| compound | space group | case | functional | longitudinal modulus, as AMSET was given it [GPa] |
|---|---|---|---|---|
| half-Heusler TiRhBi | - | temperature: 600, carriers: electrons, doping: 19 | r2SCAN meta-GGA | 199 |
| AgCuZn₂Au₂Si₂Te₈ | #1 | - | strained cells' stresses (r2SCAN) | 81 |
| LaPtSb | #216 | temperature: 900, bands: hse06, carriers: holes, doping: 19 | strained cells' stresses (r2SCAN) | 129 |
| ordered Mg₀.₅Hg₀.₅As₄ | #4 | temperature: 600, bands: hse06, carriers: electrons, doping: 19 | strained cells' stresses (r2SCAN) | 71 |
| KMo₂O₄ | #2 | temperature: 900, bands: hse06, carriers: electrons, doping: 19 | strained cells' stresses (r2SCAN) | 134 |
| Lu2GeI2 | R-3m | temperature: 900, bands: hse06, carriers: electrons, doping: 19 | strained cells' stresses (r2SCAN+D4) | 47 |
| Ag₂AuSn₅P₆ | #121 | temperature: 900, bands: hse06, carriers: electrons, doping: 19 | strained cells' stresses (r2SCAN) | 102 |
| Sb₂Te₃ | #12 | - | strained cells' stresses (r2SCAN+rVV10) | 49 |
| Ba₄Bi₂Te | #122 | temperature: 600, bands: hse06, carriers: electrons, doping: 19 | strained cells' stresses (r2SCAN+rVV10) | 53 |
| PbCu₂O₂ | #15 | temperature: 900, bands: hse06, carriers: electrons, doping: 19 | strained cells' stresses (r2SCAN+U) | 83 |
| GaP | #58 | temperature: 300, bands: hse06, carriers: holes, doping: 19 | strained cells' stresses (r2SCAN) | 154 |
| Na4Sn2Sb2IBr | R3m | temperature: 600, bands: hse06, carriers: electrons, doping: 19 | strained cells' stresses (r2SCAN+rVV10) | 44 |
| GaAl₂Sb₃ | #9 | - | strained cells' stresses (r2SCAN+rVV10) | 101 |
| CuIn₅Te₈ | #119 | temperature: 600, bands: hse06, carriers: holes, doping: 19 | strained cells' stresses (r2SCAN+rVV10) | 56 |
| TlBiTe₂ | #160 | temperature: 300, bands: hse06, carriers: holes, doping: 19 | strained cells' stresses (r2SCAN) | 48 |
| ZrAt₂ | #194 | temperature: 600, bands: hse06, carriers: electrons, doping: 19 | strained cells' stresses (r2SCAN+D4) | 47 |
| TlCu₃S₂ | #60 | - | strained cells' stresses (r2SCAN) | 50 |
| RbAu | #225 | temperature: 300, bands: hse06, carriers: holes, doping: 19 | strained cells' stresses (r2SCAN+rVV10) | 20 |
| Ge₂As₂Se | #36 | temperature: 600, bands: hse06, carriers: electrons, doping: 19 | strained cells' stresses (r2SCAN+rVV10) | 73 |
| alpha-MgH₂ | #136 | temperature: 300, bands: hse06, carriers: electrons, doping: 19 | strained cells' stresses (r2SCAN) | 103 |
| ordered ZnSnAs₀.₅P₁.₅ | #5 | - | strained cells' stresses (r2SCAN) | 126 |
| AgScTe₂ | #186 | temperature: 900, bands: hse06, carriers: electrons, doping: 19 | strained cells' stresses (r2SCAN) | 73 |
| TlYO₂ | #166 | temperature: 300, carriers: electrons, doping: 19 | strained cells' stresses (r2SCAN+rVV10) | 156 |
| Na3HTe | Pnma | - | strained cells' stresses (r2SCAN) | 37 |
| LiAgSn₂Si₃As₆ | #23 | temperature: 300, bands: hse06, carriers: holes, doping: 19 | strained cells' stresses (r2SCAN+rVV10) | 75 |
| Ba₂CdAsP | #36 | - | strained cells' stresses (r2SCAN+rVV10) | 75 |
| RbCuHfS₃ | #63 | temperature: 900, bands: hse06, carriers: electrons, doping: 19 | strained cells' stresses (r2SCAN) | 85 |
| Sb₂Se₃ | #11 | temperature: 600, bands: hse06, carriers: electrons, doping: 19 | strained cells' stresses (r2SCAN+rVV10) | 48 |
| In₄Se₃ | #58 | temperature: 600, bands: hse06, carriers: electrons, doping: 19 | strained cells' stresses (r2SCAN+rVV10) | 58 |
| Cs2NaPt3IrTe6 | R-3m | temperature: 300, bands: hse06, carriers: holes, doping: 19 | strained cells' stresses (r2SCAN+rVV10) | 61 |
| Sr4Sb2Se | I-42d | temperature: 300, bands: hse06, carriers: electrons, doping: 19 | strained cells' stresses (r2SCAN+rVV10) | 65 |
| ordered PbTe₀.₇₅S₀.₂₅ | #166 | temperature: 600, bands: hse06, carriers: holes, doping: 19 | strained cells' stresses (r2SCAN+rVV10) | 85 |